Computed values

1. Ni4GaGe3 in P21/m, interstitial C: r²SCAN binding energy of a single interstitial C atom -2.80 eV, relaxation volume Ω$_{rel}$ of an interstitial carbon atom 8.9 Å^3, C-induced change in net cell magnetic moment (one atom added) 0.00 μ_B
2. Ni4SnGe3 in P21/m, interstitial C: r²SCAN binding energy of a single interstitial C atom -2.87 eV, relaxation volume Ω$_{rel}$ of an interstitial carbon atom 16.1 Å^3, C-induced change in net cell magnetic moment (one atom added) 0.00 μ_B
3. Ni$_4$GeSi in Pnma, C in an interstitial position: r²SCAN binding energy of a single interstitial C atom -2.93 eV, relaxation volume Ω$_{rel}$ of an interstitial carbon atom 7.8 Å^3, C-induced change in net cell magnetic moment (one atom added) 0.00 μ_B
4. orthorhombic nickel germanide in Pnma, C in an interstitial position: r²SCAN binding energy of a single interstitial C atom -3.16 eV, relaxation volume Ω$_{rel}$ of an interstitial carbon atom 11.0 Å^3, C-induced change in net cell magnetic moment (one atom added) 0.00 μ_B